Simulation summary

Within LAK + Landauer transport, Si at the Σ3 (111)[1-10] symmetric tilt grain boundary in bcc Mo (substituting for Mo, 2.91 solute atoms per nm²) (remark: the same calculation in r2SCAN missed its lab check on pure metals' clean boundaries) is found to have a specific resistance added to the clean boundary's of 0.244 fΩ m², a specific resistance of 1.05 fΩ m², a mean electron reflection probability of 54.9 % and a Landauer conductance per area of 0.5242 ×10¹⁵ S/m².